Task: estimate the MACE-MPA-0+D3(BJ) (machine-learned potential) result for a bismuth atom occupying a tellurium lattice site (site 3 of 3) in Mg4Zn4S5Te3 (P3m1) (substitution level 1/9).
Answer: energy of substitution 1.84 eV